Computed values

Compound, Case, Method, Remark, Result
C penetration into Ru(101̄0), "1.4 C atoms/nm², from its most stable site up to 2.15 Å deep to that 2.15 to 4.3 Å deep", BEEF-vdW on rescaled rev-vdW-DF2 geometries, -, overall barrier (without zero-point energy) 2.04 eV
a-Si₃N₄ with 4.3 NH₂/nm² and 4.3 NH/nm², "reaction N-H* + Ru(dmpd)2 → N-Ru(dmpd)* + Hdmpd (Ru(dmpd)2 = bis(2,4-dimethylpentadienyl)ruthenium), 1.16 nm² cell", rev-vdW-DF2//r²SCAN+rVV10, not checked against measurements; its edge-sharing tetrahedra may be unusually reactive; one patch of a glass that a learned potential made; the slab has a lower form, "reaction energy (from the separated reactants to the adsorbed products) -0.08 eV; reaction energy (from the separated reactants to the separated products) 1.27 eV; reaction energy (from the separated reactants to the separated products, with the surface annealed) 1.15 eV; desorption energy of the gaseous product 1.35 eV"
polar orthorhombic (Pca21) Hf0.5Zr0.5O2 with Y on 12.5% of the cation sites and Ta on 12.5% of the cation sites, "stress-free, one quasi-random Hf12Zr12Y4Ta4O64 cell", r²SCAN+rVV10, -, effective coordination number of Y 6.7; mean bond length of Y 2.257 Å; effective coordination number of Hf 6.7; mean bond length of Hf 2.134 Å; effective coordination number of Zr 6.7; mean bond length of Zr 2.145 Å
monoclinic HfO₂, "Cr_Hf defect, charge +1, spin 1/2, about C1 symmetry, nucleus: Hf with 7 O at 2.02 to 2.25 Å, 3.1 Å from the atom with the most spin", PBEsol on HSE06 geometries, hardly checked against measurements for such a metal; the isotropic part lacks core polarization, isotropic ¹⁷⁷Hf hyperfine coupling a 38.1 MHz; axial ¹⁷⁷Hf hyperfine coupling b (A∥ = a + 2b) 2.30 MHz
the gas-phase dissociation MnO3Cl → MnO3 + Cl, -, r²SCAN-D4//ωB97X-D3(BJ), not checked against measurements; the double hybrid and the other functionals disagree, bond dissociation energy at 0 K 2.90 eV
monoclinic ZrO₂, "C_O-v_O complex, charge +1, spin 1/2, on the O site with 4 Zr at a mean 2.21 Å and the O site with 3 Zr at a mean 2.09 Å, about C1 symmetry, nucleus: Zr with 6 O at 2.06 to 2.32 Å and 1 C at 2.39 Å, 2.39 Å from the atom with the most spin", PBEsol on HSE06 geometries, "this charge is never the stable one; the sign means little, as η is near 1", quadrupole coupling eQVzz/h of ⁹¹Zr 26.4 MHz
reaction HfCl(OH)(g) + e⁻ → Hf(OH)⁺(g) + Cl(g) + 2e⁻, -, CCSD(T)//ωB97X-D3(BJ), not checked against measurements; the spin-orbit correction may lower a closed shell slightly too much, thermochemical threshold energy at 0 K 11.69 eV
SiHBr(ads) → SiBr(ads) + H(ads) on Si-terminated tetragonal WSi₂(112), -, optB88-vdW//rev-vdW-DF2, not checked against measurements; the surface itself rearranges, reaction energy (each species adsorbed separately) -0.17 eV